Relaxed structures from a DFT study of Ru(Me-amd)2(CO)2 adsorbed on Al-terminated RuAl(100) precovered with 13.6 H per nm²

They can include metastable forms and reference structures, such as a clean host or a free molecule. Learned potentials proposed many of the starting structures, and made any amorphous part.

A slab (Al72C10H40N4O2Ru55), relaxed in rev-vdW-DF2 with the first 72 atoms held:
183
Lattice="12.6974 0 0 0 12.6974 0 0 0 32.5" pbc="T T F"
Al 0 0 6
Al 4.233 0 6
Al 8.465 0 6
Al 2.116 2.116 6
Al 6.349 2.116 6
Al 10.581 2.116 6
Al 0 4.233 6
Al 4.233 4.233 6
Al 8.465 4.233 6
Al 2.116 6.349 6
Al 6.349 6.349 6
Al 10.581 6.349 6
Al 0 8.465 6
Al 4.233 8.465 6
Al 8.465 8.465 6
Al 2.116 10.581 6
Al 6.349 10.581 6
Al 10.581 10.581 6
Ru 2.116 0 7.496
Ru 6.349 0 7.496
Ru 10.581 0 7.496
Ru 0 2.116 7.496
Ru 4.233 2.116 7.496
Ru 8.465 2.116 7.496
Ru 2.116 4.233 7.496
Ru 6.349 4.233 7.496
Ru 10.581 4.233 7.496
Ru 0 6.349 7.496
Ru 4.233 6.349 7.496
Ru 8.465 6.349 7.496
Ru 2.116 8.465 7.496
Ru 6.349 8.465 7.496
Ru 10.581 8.465 7.496
Ru 0 10.581 7.496
Ru 4.233 10.581 7.496
Ru 8.465 10.581 7.496
Al 0 0 8.993
Al 4.233 0 8.993
Al 8.465 0 8.993
Al 2.116 2.116 8.993
Al 6.349 2.116 8.993
Al 10.581 2.116 8.993
Al 0 4.233 8.993
Al 4.233 4.233 8.993
Al 8.465 4.233 8.993
Al 2.116 6.349 8.993
Al 6.349 6.349 8.993
Al 10.581 6.349 8.993
Al 0 8.465 8.993
Al 4.233 8.465 8.993
Al 8.465 8.465 8.993
Al 2.116 10.581 8.993
Al 6.349 10.581 8.993
Al 10.581 10.581 8.993
Ru 2.116 0 10.489
Ru 6.349 0 10.489
Ru 10.581 0 10.489
Ru 0 2.116 10.489
Ru 4.233 2.116 10.489
Ru 8.465 2.116 10.489
Ru 2.116 4.233 10.489
Ru 6.349 4.233 10.489
Ru 10.581 4.233 10.489
Ru 0 6.349 10.489
Ru 4.233 6.349 10.489
Ru 8.465 6.349 10.489
Ru 2.116 8.465 10.489
Ru 6.349 8.465 10.489
Ru 10.581 8.465 10.489
Ru 0 10.581 10.489
Ru 4.233 10.581 10.489
Ru 8.465 10.581 10.489
Al 6.342 2.089 11.93
Al 10.601 2.086 11.949
Al 0.018 4.207 11.944
Al 8.445 4.229 11.914
Al 2.128 6.346 11.92
Al 6.344 6.37 11.924
Al 10.57 6.382 11.921
Al 0.003 8.495 11.944
Al 8.462 8.476 11.936
Al 8.475 -0.001 11.987
Al 2.117 2.103 11.97
Al 4.218 4.23 11.967
Al 4.226 8.472 11.966
Al 2.115 10.594 11.986
Al 6.35 10.584 11.976
Al 10.583 10.59 11.994
Al 4.232 12.692 11.988
Al 12.693 12.687 11.99
Ru 6.367 4.234 13.43
Ru 10.519 4.255 13.396
Ru 12.665 6.341 13.417
Ru 2.115 0.003 13.548
Ru 4.229 2.121 13.545
Ru 12.689 2.122 13.523
Ru 8.51 2.17 13.488
Ru 2.128 4.198 13.546
Ru 4.22 6.348 13.539
Ru 8.504 6.293 13.504
Ru 2.123 8.484 13.542
Ru 6.319 8.47 13.535
Ru 6.36 12.686 13.542
Ru 10.581 0.018 13.583
Ru 10.593 8.449 13.554
Ru 4.24 10.574 13.563
Ru 8.47 10.596 13.56
Ru 12.688 10.57 13.576
Al 2.028 6.327 14.642
Al 6.414 2.163 14.66
Al 6.402 6.283 14.667
Al 8.454 8.4 14.654
Al 12.628 4.294 14.764
Al 0.011 8.394 14.807
Al 10.57 2.22 14.87
Al 4.326 4.232 14.945
Al 10.609 6.249 14.868
Al 0.002 0.01 14.977
Al 4.24 0.005 14.968
Al 8.471 0.107 14.968
Al 2.104 2.111 14.974
Al 8.424 4.218 14.98
Al 4.228 8.46 14.988
Al 2.118 10.605 14.981
Al 6.364 10.592 14.989
Al 10.57 10.596 14.987
H 2.122 0.012 15.217
H 0.016 2.114 15.184
H 4.216 2.107 15.216
H 2.147 4.206 15.224
H 4.13 6.351 15.212
H 2.123 8.49 15.222
H 6.321 8.46 15.216
H 10.536 8.483 15.222
H 12.692 10.533 15.247
H 4.243 10.573 15.233
H 8.469 10.613 15.231
H 6.348 12.685 15.215
H 10.6 0.029 15.253
C 11.473 4.086 16.427
H 4.291 0.056 16.567
H 8.461 0.127 16.578
H 12.675 0.06 16.577
H 2.07 2.147 16.577
H 4.314 4.271 16.564
H 4.243 8.337 16.592
H 2.097 10.542 16.578
H 6.406 10.501 16.589
H 10.551 10.475 16.59
O 10.869 2.983 16.668
O 12.566 7.954 16.727
N 8.068 4.199 16.911
C 11.888 6.94 16.868
H 6.234 3.059 17
H 7.783 2.13 17.152
C 7.271 3.072 17.407
N 9.042 6.197 17.536
H 1.699 4.062 17.615
C 8.005 5.361 17.592
H 7.939 8.04 17.614
Ru 11.045 5.562 17.679
H 9.714 8.194 17.687
H 1.813 5.829 17.917
H 6.333 6.673 17.895
C 8.863 7.577 18.008
C 1.486 4.867 18.343
H 5.987 4.989 18.302
C 6.762 5.76 18.347
H 7.167 3.091 18.502
N 0.088 4.952 18.694
H 8.811 7.637 19.109
H 9.658 2.614 19.182
H 2.109 4.684 19.234
N 10.809 4.385 19.405
H 6.98 6.013 19.396
C 12.125 4.107 19.472
H 12.613 2.043 19.631
C 9.795 3.467 19.872
H 8.836 3.997 19.96
C 0.029 2.967 20.224
H 1.1 3.121 20.398
H 10.041 3.07 20.87
H 12.224 2.812 21.188
